Calculated properties

initially bare diamond(100), with symmetric dimers (2×1), after adsorbing 7.9 HF per nm² (1.01 nm² surface cell) was studied in RPBE//r2SCAN+rVV10 (remark: r2SCAN+rVV10 missed its lab check on level shifts; r2SCAN+rVV10's magnetism here may be an artefact), where its shift of the vacuum level from the unmodified surface, relative to the potential deep in the slab equals -0.35 eV.